| Crystal | Theory | Result |
|---|---|---|
| Sn knocked out of GaAs at −1.1% strain | PBEsol Born-Oppenheimer dynamics | displacement threshold 10.7 eV |
| Ru Σ7(21-30) with B | PBE | work of separation 5.17 J/m²; embrittling potency -0.401 eV per solute; segregation energy of the least bound solute -2.14 eV; boundary expansion 0.377 Å |